DFT results

With OFR2, we obtain for CeAu₂Ga₂ [#139] an electronic density of states near the Fermi level (within about 0.2 eV) of 0.879 states/eV per atom, a near-EF spin polarization of 39.32 % and a highest spin magnetic moment among all atomic sites of 0.858 Bohr magnetons.